| compound | symmetry | method | remark | result |
|---|---|---|---|---|
| LiLaOS | P4/nmm | DFT-r2SCAN | - | formation energy -2.73 eV per atom |
| LiScNiGe | F-43m | DFT-r2SCAN | - | distance to the next valence band 0.26 eV |
| Ag5F8 | C2/m | DFT-r2SCAN | - | formation energy -1.23 eV per atom |
| CaAg8Zn2 | C2/m | DFT-r2SCAN | - | permittivity at 633 nm (ε1) -18; permittivity at 633 nm (ε2) 15 |
| PtIrS4 | C2/m | r2SCAN+rVV10 | - | mean interband ε2 from 800 to 2500 nm 15 |
| DyYN2 | P4/mmm | DFT-r2SCAN | 4f levels left out | energy above hull 1 meV/atom; density 7.93 g/cm³ |
| Ca(OH)2 | P2_1/c | DFT-r2SCAN | - | distance to the next valence band 0.00 eV |
| Ni2Fe3Ti(PO4)6 | R3 | r2SCAN+U | - | bulk modulus 132 GPa |
| Rh4Zn3Ga | I4/mmm | DFT-r2SCAN | - | reflectance (450 nm) 50 %; reflectance (550 nm) 49 %; reflectance (633 nm) 46 %; reflectance (650 nm) 47 % |
| Tl2NiCl3F | Immm | r2SCAN+U shifted to the HSE06 gap | - | onset of direct absorption at 1 per μm 3.70 eV; calculated onset above band gap 0.31 eV; onset of direct absorption at 10 per μm 4.64 eV; direct absorption at 589 nm 0.00 per μm; efficiency of an ideal solar cell 0.5 μm thick by direct absorption 0.8 % |
| NdRhGe | Pnma | DFT-r2SCAN | 4f levels left out | calculated band gap 0.00 eV |
| ScAg8Zn4 | I4/mmm | DFT-r2SCAN | - | field gradient Vzz (Sc) 0.20 ×10²¹ V/m²; field gradient's asymmetry (Sc) 0.00; quadrupole coupling size (Sc) 1.08 MHz; highest NQR line (Sc) 0.231 MHz; field gradient Vzz (Zn) -2.26 ×10²¹ V/m²; field gradient's asymmetry (Zn) 0.14 |